Computed values

orthorhombic Zn3HgBeSe5 (space group C222, #21), C2 order with 40% unlike pairs
functional: PET-OMat-S (machine-learned potential)
remark: doubtful: a label or description may not fit the structure that was computed
energy measured from that of the Imm2 ordering with an unlike-pair fraction of 40%: 2.168 meV per atom